SCAN gives the barium strontium platinum silicide BaSrPtSi (R3m) (in the BaSrPtGe lattice) a near-Fermi-level density of states (DOS, window half-width ≈ 0.2 eV) of 0.687 states/eV per atom and a Fermi-surface average of v$_{F}$ of 3.010 10⁵ m/s.

GGA-PBEsol gives ZrCu$_{4}$ZnAl$_{2}$ intermetallic (P4/mmm) a volume per atom of 13.8 Å³ per atom.

GGA-PBEsol gives MgPb2S2Se (I4/mmm) (at 4 GPa) a volume per atom of 22.7 Å³ per atom.

GGA-PBEsol gives ordered SrSe$_{2.5}$S$_{0.5}$ (P1) a bulk modulus B$_{0}$ of 33 GPa.

LDA gives YPt$_{2}$Al$_{3}$ intermetallic (P6/mmm) a min. optical phonon freq. at Γ (imag. as negative) of 99.83 cm^-1.

HSE06+BSE gives F$_{3}$O$_{4}$PPb$_{3}$ (P1) an electron–hole binding energy of the lowest direct excitonic state of 0.741 eV, an optical gap (lowest bright exciton) of 4.449 eV and a refractive index n at 589 nm with electron-hole interaction of 2.011.

r²SCAN+SOC predicts that LuZnAl intermetallic (Imma) has a volume per atom of 18.3 Å³ per atom.

HSE predicts that Hf3S (R-3c) (on the lattice of Ti3S) (remark: without LO-TO splitting) has an ω$_{max}$(Γ) of 573 cm^-1.

SevenNet-l3i5+D3(BJ) (machine-learned potential) predicts that Ga2NAs (P-4m2) (remark: doubtful: it relaxed to a cell whose proportions differ from the given one's by over 8%) has a volume per atom of 16.3 Å³ per atom.

DD-PBE0+SOC predicts that BaSe$_{2}$Te (Cc) has a theoretical bandgap of 2.11 eV.

AFQMC gives CsKCaH4 (I4mm) a cohesive energy of 2.249 eV atom⁻¹.

HSE gives ordered GaAs$_{0.5}$Sb$_{0.5}$ (P$\bar{4}$m2) ((001) in-plane biaxial strain of +2.25%, no out-of-plane cell relaxation) a theoretical bandgap of 0.51 eV. Experiment gives unstrained GaAs0.5Sb0.5 (alloy, F-43m) a band gap of 0.81 eV.